orthorhombic Ba2(CO3)F2 (Pbcn); DFT-r2SCAN; one-dimensional rms displacement of Ba atoms at 0 K 0.038 Å; one-dimensional rms displacement of C atoms at 0 K 0.055 Å; one-dimensional rms displacement of O atoms at 0 K 0.068 Å; one-dimensional rms displacement of F atoms at 0 K 0.067 Å
orthorhombic BaTb2NiO5 (Immm); r2SCAN+U; one-dimensional rms displacement of Ba atoms at 0 K 0.039 Å; one-dimensional rms displacement of Tb atoms at 0 K 0.029 Å; one-dimensional rms displacement of Ni atoms at 0 K 0.040 Å; one-dimensional rms displacement of O atoms at 0 K 0.059 Å
quadruple perovskite HoCu3Fe4O12; r2SCAN+U; one-dimensional rms displacement of Ho atoms at 0 K 0.038 Å; one-dimensional rms displacement of Cu atoms at 0 K 0.036 Å; one-dimensional rms displacement of Fe atoms at 0 K 0.038 Å; one-dimensional rms displacement of O atoms at 0 K 0.054 Å
B2 LaIn; DFT-r2SCAN; one-dimensional rms displacement of La atoms at 0 K 0.043 Å; one-dimensional rms displacement of In atoms at 0 K 0.047 Å
monoclinic MnOF (C2/m); r2SCAN+U; one-dimensional rms displacement of Mn atoms at 0 K 0.039 Å; one-dimensional rms displacement of O atoms at 0 K 0.056 Å; one-dimensional rms displacement of F atoms at 0 K 0.061 Å
LiSrCoF6 (P21/c); r2SCAN+U; one-dimensional rms displacement of Li atoms at 0 K 0.090 Å; one-dimensional rms displacement of Sr atoms at 0 K 0.042 Å; one-dimensional rms displacement of Co atoms at 0 K 0.041 Å; one-dimensional rms displacement of F atoms at 0 K 0.067 Å
parakeldyshite (Na2ZrSi2O7) (P-1); DFT-r2SCAN; one-dimensional rms displacement of Na atoms at 0 K 0.071 Å; one-dimensional rms displacement of Zr atoms at 0 K 0.033 Å; one-dimensional rms displacement of Si atoms at 0 K 0.041 Å; one-dimensional rms displacement of O atoms at 0 K 0.059 Å
AlSiTe (R-3m); r2SCAN+rVV10; one-dimensional rms displacement of Al atoms at 0 K 0.054 Å; one-dimensional rms displacement of Si atoms at 0 K 0.051 Å; one-dimensional rms displacement of Te atoms at 0 K 0.040 Å
triclinic Ca2(Se2O5)(SeO3) (P-1); DFT-r2SCAN; one-dimensional rms displacement of Ca atoms at 0 K 0.049 Å; one-dimensional rms displacement of Se atoms at 0 K 0.042 Å; one-dimensional rms displacement of O atoms at 0 K 0.065 Å
rhombohedral Sr3InCrO6 (R-3c); r2SCAN+U; one-dimensional rms displacement of Sr atoms at 0 K 0.038 Å; one-dimensional rms displacement of In atoms at 0 K 0.033 Å; one-dimensional rms displacement of Cr atoms at 0 K 0.036 Å; one-dimensional rms displacement of O atoms at 0 K 0.057 Å
CsDyZnSe3 (Cmcm); r2SCAN+rVV10; one-dimensional rms displacement of Cs atoms at 0 K 0.049 Å; one-dimensional rms displacement of Dy atoms at 0 K 0.036 Å; one-dimensional rms displacement of Zn atoms at 0 K 0.049 Å; one-dimensional rms displacement of Se atoms at 0 K 0.043 Å
trigonal TiBr2 (P-3m1); r2SCAN+U+rVV10; one-dimensional rms displacement of Ti atoms at 0 K 0.051 Å; one-dimensional rms displacement of Br atoms at 0 K 0.048 Å
orthorhombic BaAuSF (Cmme); DFT-r2SCAN; one-dimensional rms displacement of Ba atoms at 0 K 0.039 Å; one-dimensional rms displacement of Au atoms at 0 K 0.040 Å; one-dimensional rms displacement of S atoms at 0 K 0.055 Å; one-dimensional rms displacement of F atoms at 0 K 0.066 Å
η2-CuAl (C2/m); DFT-r2SCAN; one-dimensional rms displacement of Cu atoms at 0 K 0.042 Å; one-dimensional rms displacement of Al atoms at 0 K 0.053 Å
monoclinic Sr2SmSbO6 (P21/c); DFT-r2SCAN; one-dimensional rms displacement of Sr atoms at 0 K 0.042 Å; one-dimensional rms displacement of Sm atoms at 0 K 0.030 Å; one-dimensional rms displacement of Sb atoms at 0 K 0.028 Å; one-dimensional rms displacement of O atoms at 0 K 0.060 Å
orthorhombic Cs3TaSe4 (Pnma); r2SCAN+rVV10; one-dimensional rms displacement of Cs atoms at 0 K 0.052 Å; one-dimensional rms displacement of Ta atoms at 0 K 0.037 Å; one-dimensional rms displacement of Se atoms at 0 K 0.054 Å
monoclinic Sr2CaWO6; DFT-r2SCAN; one-dimensional rms displacement of Sr atoms at 0 K 0.042 Å; one-dimensional rms displacement of Ca atoms at 0 K 0.043 Å; one-dimensional rms displacement of W atoms at 0 K 0.027 Å; one-dimensional rms displacement of O atoms at 0 K 0.060 Å
tetragonal Zn2TeS (P-4m2); DFT-r2SCAN; one-dimensional rms displacement of Zn atoms at 0 K 0.049 Å; one-dimensional rms displacement of Te atoms at 0 K 0.038 Å; one-dimensional rms displacement of S atoms at 0 K 0.051 Å
hexagonal La3CuSiS7 (P63); DFT-r2SCAN; one-dimensional rms displacement of La atoms at 0 K 0.036 Å; one-dimensional rms displacement of Cu atoms at 0 K 0.049 Å; one-dimensional rms displacement of Si atoms at 0 K 0.047 Å; one-dimensional rms displacement of S atoms at 0 K 0.052 Å
orthorhombic SrDy2S4 (Pnma); DFT-r2SCAN; one-dimensional rms displacement of Sr atoms at 0 K 0.045 Å; one-dimensional rms displacement of Dy atoms at 0 K 0.035 Å; one-dimensional rms displacement of S atoms at 0 K 0.052 Å
monoclinic CuIn5S8 (C2); DFT-r2SCAN; one-dimensional rms displacement of Cu atoms at 0 K 0.057 Å; one-dimensional rms displacement of In atoms at 0 K 0.043 Å; one-dimensional rms displacement of S atoms at 0 K 0.055 Å
IrS2 (Pnma); DFT-r2SCAN; one-dimensional rms displacement of Ir atoms at 0 K 0.026 Å; one-dimensional rms displacement of S atoms at 0 K 0.042 Å
LaAg3P2S8 (C2/c); DFT-r2SCAN; one-dimensional rms displacement of Ag atoms at 0 K 0.053 Å; one-dimensional rms displacement of La atoms at 0 K 0.040 Å; one-dimensional rms displacement of P atoms at 0 K 0.049 Å; one-dimensional rms displacement of S atoms at 0 K 0.058 Å
galenobismutite (PbBi2S4); r2SCAN+rVV10; one-dimensional rms displacement of Pb atoms at 0 K 0.042 Å; one-dimensional rms displacement of Bi atoms at 0 K 0.038 Å; one-dimensional rms displacement of S atoms at 0 K 0.056 Å